polar orthorhombic Hf0.5Zr0.5O2 (space group 29) with cation-site Y at 6.25% and compensating O vacancies on 1.56% of the O sublattice ((111) thin film, -2% epitaxial strain, one Hf15Zr15Y2O63 SQS supercell, lowest unconstrained path found for ferroelectric switching of 32 f.u.) was studied in PBEsol (remark: not checked against measurements), where its ferroelectric switching energy barrier equals 31.0 meV per formula unit.

*H2O → *OH + *H on Rh(111) predosed with oxygen to 7.9 atoms nm⁻² (lateral cell area: 1.01 nm²) was studied in RPBE//rev-vdW-DF2 (remark: the barrier may be too high, as the path starts above the reactants' lowest state; the layer rearranges into a higher form than its reference, and a lower one may exist; the search may have missed a lower arrangement of the layer), where its transition-state energy relative to the gas-phase reactant equals 2.15 eV and its TS energy shift, covered minus clean surface, gas-referenced equals 1.22 eV.

The reaction Si-H* + HfCl4 → Si-Cl* + HfHCl3 (ligand's swap with surface hydrogen) on silicon (100)-(2×1) surface, dimer dangling bonds each saturated by one H (lateral cell area of 1.18 nm²) was studied in r2SCAN+rVV10, where its new Si-Cl bond length in the product equals 2.08 Å.

Within r2SCAN+rVV10, the reaction Mo(NtBu)2(NMe2)2 → Mo(NtBu)2(NMe2)* + NMe2* (Mo(NtBu)2(NMe2)2 = bis(tert-butylimido)bis(dimethylamido)molybdenum) on clean (0001) surface of ruthenium (slab cell with a surface area of 1.57 nm²) (remark: the saddle covers only part of the step; the saddle may be that of another motion) is found to have a Mo–N separation at the saddle point for the bond that breaks of 3.86 Å and a lower bound on the saddle-point imaginary frequency of 167 cm⁻¹.